formula  system  method  remark  stable charge with the Fermi level at the VBM of orthorhombic Hf0.5Zr0.5O2 [e]  stable charge with the Fermi level at the CBM of orthorhombic Hf0.5Zr0.5O2 [e]
hydrogen at an interstitial site near the junction of orthorhombic-phase Hf0.5Zr0.5O2(100) and amorphous Al2O3  1.4 Å into the orthorhombic Hf0.5Zr0.5O2 from interface 1, bonded to 1 O + 1 Zr at charge +1, bonded to 2 Hf + 1 Zr at charge -2  HISS  one site in one model; shallow levels aren't counted  1  -1